With hybrid DFT (HSE06), we obtain for a (110) slab of α-cesium chloride (film thickness 11.2 Å) a calculated smallest direct gap of 5.403 eV. In experiments on bulk CsCl (Pm-3m), the band gap is 8.1 eV. With DFT (PBE), we obtain for a (110) slab of Na<sub>2</sub>CoFeF<sub>6</sub> in C2/m, No. 12 (film thickness 8.9 Å) an ionization potential of 4.33 eV. Calculations on ZrTiSi2 in Pmn21 with DFT (PBEsol) yield a lowest optical phonon at the zone centre (negative if imaginary) of 159.6 cm⁻¹. With DFT (PBE), we obtain for a (11-20) slab of MgZnSSe in P3m1, No. 156 (film thickness 8.1 Å) a surface energy of 0.40 J/m2. With PBEsol+D3(BJ), we obtain for neutral aluminum on the magnesium site (Al<sub>Mg</sub>) in olivine-type magnesium thioaluminate (relative to the pure elements, supercell of 28 atoms) (remark: doubtful: it includes the strain energy of another functional's geometry) a formation energy of 2.37 eV. Calculations on a neutral V-on-Si antisite in VSi2 in P3112 (27-atom cell) with DFT (r2SCAN) yield a mean outward shift of the defect site's first shell of neighbours of 0.006 Å and a largest shift of a host atom of 0.064 Å. Calculations on a (110) slab of MnFeNi<sub>2</sub> in Pmmm, No. 47 (film thickness 6.0 Å) with DFT (PBEsol) (remark: not the ground state) yield a density of states within about 0.2 eV of the Fermi level of 1.186 states/eV per atom, a spin polarisation near the Fermi level of -23.08 % and a largest spin moment on one atom of 3.426 μB. Calculations on Ti<sub>5</sub>TaAl<sub>2</sub>C<sub>4</sub> in P3m1, No. 156 with PW91 yield a density of states within about 0.4 eV of the Fermi level of 0.326 states/eV per atom. With DFT (PBEsol), we obtain for a (10-10) slab of divanadium carbide (V<sub>2</sub>C) in P-3m1, No. 164 (film thickness 12.4 Å) a work function of 3.30 eV. With rev-vdW-DF2, we obtain for a (010) slab of FeB-type hafnium monosilicide in Pnma, No. 62 (film thickness 3.8 Å) a density of states within about 0.2 eV of the Fermi level of 0.577 states/eV per atom. With DFT (PBE), we obtain for a neutral Nb vacancy in NbSi2 in P3212 (27-atom cell, Nb-rich) a formation energy of 3.91 eV. With DFT (r2SCAN), we obtain for a (11-20) slab of MgZn<sub>2</sub>Te<sub>3</sub> in P3m1, No. 156 (film thickness 8.7 Å) a surface energy of 0.32 J/m2.